{"formula": "CaIrZn4", "sg": "#51", "xc": "r²SCAN", "real permittivity ε′ at 633 nm": -11, "ε″(633 nm)": 17}
{"formula": "CaLa3Mg4", "sg": "#47", "xc": "r²SCAN", "real permittivity ε′ at 633 nm": -7.0, "ε″(633 nm)": 16}
{"formula": "Hf3ZrN", "sg": "Pm-3m", "xc": "r²SCAN", "real permittivity ε′ at 633 nm": -1.6, "ε″(633 nm)": 20}
{"formula": "SrAg4Si2", "sg": "#65", "xc": "r²SCAN", "real permittivity ε′ at 633 nm": -4.2, "ε″(633 nm)": 10}
{"formula": "Zn3Ga", "sg": "P21/m", "xc": "r²SCAN", "real permittivity ε′ at 633 nm": -19, "ε″(633 nm)": 40}
{"formula": "LaMgCu2", "sg": "Pmmn", "xc": "r²SCAN", "real permittivity ε′ at 633 nm": -5.0, "ε″(633 nm)": 14}
{"formula": "Ca3Au4Ge2", "sg": "#12", "xc": "r²SCAN", "real permittivity ε′ at 633 nm": -3.4, "ε″(633 nm)": 16}
{"formula": "V3Fe4Al", "sg": "#47", "xc": "r²SCAN", "real permittivity ε′ at 633 nm": 2.0, "ε″(633 nm)": 19}
{"formula": "Ti2Ga3Al", "sg": "#65", "xc": "r²SCAN", "real permittivity ε′ at 633 nm": 7.4, "ε″(633 nm)": 22}
{"formula": "Zr6Co2Ag", "sg": "Immm", "xc": "r²SCAN", "real permittivity ε′ at 633 nm": -2.6, "ε″(633 nm)": 21}
{"formula": "Sc3Ru2RhSn3", "sg": "#189", "xc": "r²SCAN", "real permittivity ε′ at 633 nm": 12, "ε″(633 nm)": 18}
{"formula": "MgZn7Ga12", "sg": "#148", "xc": "r²SCAN", "real permittivity ε′ at 633 nm": -41, "ε″(633 nm)": 29}
{"formula": "YAgZn4", "sg": "#216", "xc": "r²SCAN", "real permittivity ε′ at 633 nm": -13, "ε″(633 nm)": 24}
{"formula": "ErNi2Si2", "sg": "#139", "xc": "r²SCAN", "real permittivity ε′ at 633 nm": -2.0, "ε″(633 nm)": 9.8}
{"formula": "TiNbCuAu", "sg": "#99", "xc": "r²SCAN", "real permittivity ε′ at 633 nm": 6.2, "ε″(633 nm)": 33}
{"formula": "Ru7B3", "sg": "#186", "xc": "r²SCAN", "real permittivity ε′ at 633 nm": -18, "ε″(633 nm)": 30}
{"formula": "SrPdN", "sg": "#131", "xc": "r²SCAN", "real permittivity ε′ at 633 nm": 1.7, "ε″(633 nm)": 3.6}
{"formula": "orthorhombic CaNbO3", "xc": "r²SCAN", "real permittivity ε′ at 633 nm": -0.64, "ε″(633 nm)": 0.64}
{"formula": "TbRh3C", "sg": "#221", "xc": "r²SCAN", "real permittivity ε′ at 633 nm": 16, "ε″(633 nm)": 21}
{"formula": "Ca2Ag6Sn", "sg": "#12", "xc": "r²SCAN", "real permittivity ε′ at 633 nm": -13, "ε″(633 nm)": 16}
{"formula": "Sr2YPt9", "sg": "#166", "xc": "r²SCAN", "real permittivity ε′ at 633 nm": -8.5, "ε″(633 nm)": 21}
{"formula": "ZrNb3Ru4", "sg": "#47", "xc": "r²SCAN", "real permittivity ε′ at 633 nm": 13, "ε″(633 nm)": 23}
{"formula": "MgAu2In", "sg": "Fm-3m", "xc": "r²SCAN", "real permittivity ε′ at 633 nm": -33, "ε″(633 nm)": 22}
{"formula": "Sr5Zn2Sn5", "sg": "#12", "xc": "r²SCAN", "real permittivity ε′ at 633 nm": -3.5, "ε″(633 nm)": 16}
{"formula": "TaCo4Pd", "sg": "#216", "xc": "r²SCAN", "real permittivity ε′ at 633 nm": -5.0, "ε″(633 nm)": 23}
{"formula": "Hf4IrSi", "sg": "#124", "xc": "r²SCAN", "real permittivity ε′ at 633 nm": -1.9, "ε″(633 nm)": 20}
{"formula": "BaRh2Sn3", "sg": "#63", "xc": "r²SCAN", "real permittivity ε′ at 633 nm": 0.90, "ε″(633 nm)": 13}
{"formula": "Pd3AuAl2", "sg": "P21/m", "xc": "r²SCAN", "real permittivity ε′ at 633 nm": -9.5, "ε″(633 nm)": 13}
{"formula": "Nb6CP2", "sg": "#12", "xc": "r²SCAN", "real permittivity ε′ at 633 nm": 2.0, "ε″(633 nm)": 26}
{"formula": "Zr2Cu2SnSiAs2", "sg": "#115", "xc": "r²SCAN", "real permittivity ε′ at 633 nm": 7.4, "ε″(633 nm)": 21}
{"formula": "ZrNi3Si2", "sg": "#191", "xc": "r²SCAN", "real permittivity ε′ at 633 nm": 2.0, "ε″(633 nm)": 15}
{"formula": "HfNb2Si", "sg": "#63", "xc": "r²SCAN", "real permittivity ε′ at 633 nm": 1.8, "ε″(633 nm)": 23}